## B in place of one Ti atom 4.2 Å below the Al-terminated γ-TiAl(110) surface, indices of the four-atom cell
rev-vdW-DF2 results
remark: this method missed its lab check on pure metals
substitution energy (B taken from gaseous BH3 minus 3/2 H2, Ti returned to solid Ti): 0.63 eV

## sinoite (Si$_{2}$N$_{2}$O), Mn$_{i}$ diffusion, path: the lowest for long-range travel along one line, charge +2
r2SCAN meta-GGA results
remark: the supercell may bias an open shell's anisotropy; not checked against measurements
lowest principal value of the saddle's elastic dipole less the ground state's orientation average (positive if it expands the crystal): 2.1 eV
middle principal value of the saddle's elastic dipole less the ground state's orientation average (positive if it expands the crystal): 5.3 eV
highest principal value of the saddle's elastic dipole less the ground state's orientation average (positive if it expands the crystal): 12.8 eV

## oxygen vacancy near the Al$_{2}$O$_{3}$/GaN(0001) interface, 0.8 Å into the amorphous Al2O3 from interface 1, the Ga face, (0001), of GaN against Al2O3, total charge 0, reaction: the O vacancy + H2 → 2 H on its cations
r²SCAN+rVV10 + transition-state theory with a kT/h prefactor results
remark: one path at one site in one model; not checked against measurements
log10 of the zero-point-corrected forward rate per second (at 125 °C): -1.7
log10 of the zero-point-corrected forward rate per second (at 400 °C): 4.5
log10 of the zero-point-corrected reverse rate per second (at 125 °C): -12.9
log10 of the zero-point-corrected reverse rate per second (at 400 °C): -2.1

## antipolar orthorhombic (Pbca) HfO$_{2}$ co-doped with 3.12 cat.% Al and 3.12 cat.% Nb, stress-free, one quasi-random Hf30AlNbO64 cell
r²SCAN+rVV10 results
effective coordination number of O: 3.4
mean bond length of O: 2.122 Å

## coherently strained Hf on Nb(100)
rev-vdW-DF2 results
remark: the same calculation in r2SCAN+rVV10 missed its lab check on wetting
energy per atom to add monolayer 1 from the unstrained bulk metal (negative if it wets): -0.57 eV
energy per atom to add monolayer 2 from the unstrained bulk metal: 0.22 eV
energy per atom to add monolayer 3 from the unstrained bulk metal: 0.08 eV
change in surface energy from the first monolayer, against the bulk metal: -0.85 J/m²
binding energy per atom of the first monolayer against free atoms (positive if bound): 7.05 eV
energy per atom to bury the first monolayer under the substrate's top layer: 0.88 eV

## TiN (space group #225), (3 $\bar{1}$ 1) face, unreconstructed, vicinal to (100), lowest-energy edge termination in PBEsol at midway chemical potentials, whose least coordinated atom is N with 3 neighbours, with 0.5 more N atoms per period than the crystal and its terraces would have
RPBE on rescaled PBEsol geometries results
remark: not checked against measurements
surface energy (chemical potentials midway between the pure elements' limits): 1.96 J/m2

## the aqueous cleavage of the Si-N bond of Si(OSiH3)(NH2)2-NHSiH3 (a cluster model of silicon oxynitride) by HF with H3O⁺, 3 further explicit waters, etchant at 1 mol/L, its parts already together, associative path
LC-ωPBE-D3(BJ)/SMD//B3LYP-D4 results
remark: this method missed its lab check; probably overstates the barrier, as another protonated group would leave first; ωB97M-V's Si-N barriers are far below those from measured etch rates
Gibbs energy barrier at 25 °C (largest rise from the reactants or any minimum reached first): 30.2 kJ/mol
log10 of the Eyring rate per bond in s⁻¹ (25 °C, 1 mol/L of preassociated etchant): 7.5

## anatase-type TiO$_{2}$ with Ge occupying 4 of the Ti sites in 8 formula units, one quasi-random cell, stress-free, space group P2221, the ideal anatase cell's axes a ≤ b, single domain at 0 K and fixed strain
DFT (PBEsol) results
remark: the same calculation in r2SCAN+rVV10 missed its lab check
permittivity between fields of ±1 MV/cm (along b): 24.0
polarization induced by 1 MV/cm (along b): 2.03 μC/cm²
energy density stored at 1 MV/cm (along b): 1.01 J/cm³

## defect complex of an oxygen vacancy and an added nitrogen atom near the a-HfO$_{2}$/a-InGa$_{3}$Zn$_{2}$O$_{8}$ heterointerface, 2.0 Å into the amorphous HfO2 from interface 1
r2SCAN meta-GGA results
remark: one site in one model; one charge is only metastable; includes a wider rearrangement of the stack; the same calculation in HSE06 missed its lab check
transition level above valence band of amorphous InGa3Zn2O8 (+4/+3): 2.18 eV
transition level above valence band of amorphous InGa3Zn2O8 (+4/-1): 1.84 eV
transition level above valence band of amorphous InGa3Zn2O8 (+3/+2): 2.32 eV
transition level above valence band of amorphous InGa3Zn2O8 (+1/0): 2.00 eV

## monoclinic HfO$_{2}$ (space group #14), pair made of a sulfur-on-oxygen substitution and interstitial hydrogen (S$_{O}$–H$_{i}$), charge +1, at a 3-fold site of O, C1 symmetry, local vibrational mode: the 2nd highest of 2, a bend or wag of H across its bond to O
HSE06 at r²SCAN's lattice results
harmonic wavenumber: 930 cm-1

## W$_{5}$Si$_{3}$ (space group #140), W_Si antisite paired with an Si interstitial, lowest such form found
r2SCAN meta-GGA results
relaxation volume (128-site supercell): 22.1 Å³
Bader charge of the antisite W atom: 0.06 e
Bader charge of the interstitial Si atom: 0.08 e

## SiH$_{2}$OH(ads) → SiHOH(ads) + H(ads) on the W(110) surface
rev-vdW-DF2 results
remark: not checked against measurements
reaction energy (each species adsorbed separately): -0.40 eV

## bare Ru(0001), methanesulfonic acid adsorbed, 1.01 nm² cell
optB88-vdW//r²SCAN+rVV10 results
remark: not checked against measurements; a lower, reacted state exists
molecular adsorption energy (negative if bound): -0.89 eV

## pristine monoclinic ZrO$_{2}$($\bar{1}$11), Cl atom (bonded to 2 Zr of the surface) of reacted SiH2Cl2 (split into ClH2Si (on O and Zr) and Cl (on Zr)), coverage 0.75 per nm²
r²SCAN ΔSCF on r²SCAN+rVV10 geometries results
remark: not checked against measurements; other products may be lower
core-level Cl 2p3/2 binding-energy shift (relative to Cl bonded to Si in gaseous SiH2Cl2): -3.15 eV
initial-state part of the Cl 2p3/2 shift (relative to Cl bonded to Si in gaseous SiH2Cl2): -1.23 eV
final-state (screening) part of the Cl 2p3/2 shift (relative to Cl bonded to Si in gaseous SiH2Cl2): -1.92 eV

## Ti(N(CH3)2)3Cp adsorbed on Si-terminated C54-TiSi2(111)
detailed balance with unit sticking on optB88-vdW//rev-vdW-DF2 results
remark: the same calculation in rev-vdW-DF2 missed its lab check on binding energies
log10 of the desorption rate constant in s⁻¹ (200 °C): 6.8
log10 of the desorption rate constant in s⁻¹ (300 °C): 9.1
log10 of the desorption rate constant in s⁻¹ (400 °C): 10.7

## amorphous SiOC (9 at.% C, no H, modeled as Si$_{42}$C$_{10}$O$_{64}$), reaction Si-C + H2O → Si-OH + H-C of one molecule with one Si-C bond, at one 1.94 Å bond picked for a low transition state, with the attacked Si bonded to 3 O and 1 C, and the leaving C to 4 Si at angles of 106°, 110° and 114° to the bond, with the molecule beside it, before it reacts
r²SCAN+rVV10 results
remark: the glass is a bond-switching model
distance from the attacked Si to the leaving C: 1.95 Å
distance from the attacked Si to the molecule's O: 2.88 Å
distance from the molecule's O to the transferred H: 0.97 Å
distance from the leaving C to the transferred H: 3.92 Å